Simulation summary

compound; symmetry; method; volume [Å³/atom]
rhombohedral Pt3Au2Ga2; R-3m; HISS; 16
Ba2SnO2S2; P21/m; MACE-MPA-0 (machine-learned potential); 25